Compound; Symmetry; System; Method; Calculated direct gap E_g,dir [eV]
zinc orthostannate; Cmmm, #65; -; HSE06; 2.589
MgO6Si2Sn (0 0 1); C2/c, #15; 10.3 Å film; HSE06; 3.958
ordered LaAs0.5Sb0.5 (1 1 0); P4/mmm, #123; 12.6 Å film; TASK; 0.485
S2TeZn3 (10-10); P6_3mc, #186; 6.8 Å film; r2SCAN; 0.984